Computed values

| Formula | Symmetry | Case | Functional | Result |
|---|---|---|---|---|
| CaHgAs | C2/m | - | PBEsol+D3 | polycrystalline shear modulus in the Voigt-Reuss-Hill approximation 20.51 GPa; Young's modulus E in the Hill approximation 55.79 GPa; ν (Hill average) 0.360; longitudinal wave velocity of the polycrystalline aggregate 3.560 km s⁻¹; transverse sound velocity v$_{t}$ of the polycrystalline aggregate 1.666 km s⁻¹; elastic Debye temperature θ$_{D}$ 194.6 K |
| SnTa$_{2}$ZrSe$_{8}$ | P2/m | under uniaxial strain of +1% in the [010] direction | rev-vdW-DF2 | volume 24.5 Å3/atom |
| brookite titanium dioxide | Pbca | - | r2SCAN meta-GGA | largest O–ligand distance in the first coordination shell 2.053 Å |
| CuCo$_{9}$WTa | R3m | - | r2SCAN meta-GGA | cell parameter a 5.073 Å; lattice parameter c 18.58 Å; mass density 11.53 g/cc; mean nearest-neighbour distance 2.479 Å |
| Ni$_{4}$Pd$_{3}$Fe | Immm | - | PET-OMat-S (machine-learned potential) | polycrystalline shear modulus in the Voigt-Reuss-Hill approximation 71.63 GPa; Young's modulus E in the Hill approximation 176.9 GPa; ν (Hill average) 0.235; longitudinal wave velocity of the polycrystalline aggregate 4.556 km s⁻¹; transverse sound velocity v$_{t}$ of the polycrystalline aggregate 2.682 km s⁻¹; elastic Debye temperature θ$_{D}$ 379.2 K |
| SnScN | P$\bar{6}$m2 | - | r2SCAN meta-GGA | mass density 5.620 g/cc; mean nearest-neighbour distance 2.401 Å; cell parameter a 3.348 Å; lattice parameter c 10.82 Å; average first-shell bond length around the Sn site 3.121 Å |
| Al$_{2}$Ga$_{4}$NSb$_{5}$ | Pm | - | HSE06 hybrid DFT | electronic DOS in a window of about ±0.4 eV centered on the Fermi energy 0.108 states/eV per atom |
| Mg3HgZn3S7 | R3m | - | PET-OMat-S (machine-learned potential) | bulk modulus B$_{0}$ 58 GPa |